* Co (R-3m), (0001) surface, 6.7 Å film: MEAM (force field) specific surface energy 1.73 J/m²; vs measured: Co (Fm-3m): mean surface energy = 2.282 J/m² (high temperature, near melting point)
* Ta<sub>4</sub>SnC<sub>2</sub>P(11-20) (P-6m2), 8.1 Å film: PBEsol specific surface energy 2.61 J/m²